DFT results

ZnInGaO$_{4}$ (#160), Zn-site Sn ($\mathrm{Sn_{Zn}}$), ordered model, charge +2, no free-carrier scattering, 1e20 defects/cm³ by r2SCAN + T-matrix and Boltzmann transport (remark: this method missed its lab check on dopants that give free carriers; the defect's scattering is probably a little low; the real, disordered material conducts heat much less well) → mean phonon-defect scattering rate (0.5 THz) 0.011 ns⁻¹, mean phonon-defect scattering rate (1 THz) 0.21 ns⁻¹, mean phonon-defect scattering rate (1.5 THz) 1.6 ns⁻¹
zinc-blende InAs, In-site Au ($\mathrm{Au_{In}}$), neutral, 2 unpaired electrons, 1e20 defects/cm³ by HSE06 (partly with r2SCAN force constants) + T-matrix and Boltzmann transport (remark: the same calculation in r2SCAN missed its lab check; leaves out scattering by the defect's spin or reorientation; from a small supercell, whose images affect the defect strongly) → mean phonon-defect scattering rate (0.5 THz) 2.1 ns⁻¹, mean phonon-defect scattering rate (1 THz) 200 ns⁻¹, mean phonon-defect scattering rate (1.5 THz) 64 ns⁻¹, mean phonon-defect scattering rate (2 THz) 62 ns⁻¹
zinc-blende ZnTe, tellurium monovacancy (V_Te), charge +2, no free-carrier scattering, 1e20 defects/cm³ by r2SCAN + T-matrix and Boltzmann transport (remark: this method missed its lab check on dopants that give free carriers; the defect's scattering is probably a little low; a lower structure may have been missed; this charge state may not be the stable one) → mean phonon-defect scattering rate (0.5 THz) 1.2 ns⁻¹, mean phonon-defect scattering rate (1 THz) 33 ns⁻¹, mean phonon-defect scattering rate (1.5 THz) 100 ns⁻¹, mean phonon-defect scattering rate (2 THz) 100 ns⁻¹
zinc-blende GaAs, Co at an interstitial site ($\mathrm{Co_{i}}$), charge +1, 2 unpaired electrons, no free-carrier scattering, 1e20 defects/cm³ by PBEsol (partly with r2SCAN force constants) + T-matrix and Boltzmann transport (remark: the same calculation in r2SCAN missed its lab check on dopants that give free carriers; the defect's scattering is probably a little low; leaves out scattering by the defect's spin or reorientation) → mean phonon-defect scattering rate (0.5 THz) 0.034 ns⁻¹, mean phonon-defect scattering rate (1 THz) 0.90 ns⁻¹, mean phonon-defect scattering rate (1.5 THz) 16 ns⁻¹, mean phonon-defect scattering rate (2 THz) 63 ns⁻¹, mean phonon-defect scattering rate (3 THz) 58 ns⁻¹, mean phonon-defect scattering rate (4 THz) 7.4 ns⁻¹
wurtzite ZnO, Zn-site Pt ($\mathrm{Pt_{Zn}}$), charge -1, 1 unpaired electron, Pt relaxed off the site, no free-carrier scattering, 1e20 defects/cm³ by r2SCAN + T-matrix and Boltzmann transport (remark: this method missed its lab check on dopants that give free carriers; the defect's scattering is probably a little low; leaves out scattering by the defect's spin or reorientation; the longest shear waves are probably too slow) → mean phonon-defect scattering rate (0.5 THz) 0.39 ns⁻¹, mean phonon-defect scattering rate (1 THz) 170 ns⁻¹
MgO (Fm-3m), Pb on Mg's site, charge +2, no free-carrier scattering, 1e20 defects/cm³ by r2SCAN + T-matrix and Boltzmann transport (remark: this method missed its lab check on dopants that give free carriers; the defect's scattering is probably a little low) → mean phonon-defect scattering rate (2 THz) 8.4 ns⁻¹, mean phonon-defect scattering rate (3 THz) 150 ns⁻¹, mean phonon-defect scattering rate (4 THz) 450 ns⁻¹, mean phonon-defect scattering rate (6 THz) 94 ns⁻¹, mean phonon-defect scattering rate (8 THz) 94 ns⁻¹, mean phonon-defect scattering rate (12 THz) 210 ns⁻¹
4H-SiC, Mn on C's site, 4H polytype, quasi-cubic (k) C site, charge +1, 2 unpaired electrons, Mn relaxed off the site, like an interstitial beside a vacancy, no free-carrier scattering, 1e20 defects/cm³ by r2SCAN + T-matrix and Boltzmann transport (remark: this method missed its lab check on dopants that give free carriers; the defect's scattering is probably a little low; leaves out scattering by the defect's spin or reorientation) → mean phonon-defect scattering rate (2 THz) 0.56 ns⁻¹, mean phonon-defect scattering rate (3 THz) 4.0 ns⁻¹, mean phonon-defect scattering rate (4 THz) 30 ns⁻¹, mean phonon-defect scattering rate (6 THz) 250 ns⁻¹, mean phonon-defect scattering rate (8 THz) 190 ns⁻¹, mean phonon-defect scattering rate (12 THz) 150 ns⁻¹
beta-Ga2O3 (C2/m), Ba on Ga's site, tetrahedral Ga site, charge -1, no free-carrier scattering, 1e20 defects/cm³ by PBEsol (partly with r2SCAN force constants) + T-matrix and Boltzmann transport (remark: the same calculation in r2SCAN missed its lab check on dopants that give free carriers; the defect's scattering is probably a little low) → mean phonon-defect scattering rate (1.5 THz) 140 ns⁻¹, mean phonon-defect scattering rate (2 THz) 230 ns⁻¹, mean phonon-defect scattering rate (3 THz) 110 ns⁻¹, mean phonon-defect scattering rate (4 THz) 130 ns⁻¹, mean phonon-defect scattering rate (6 THz) 120 ns⁻¹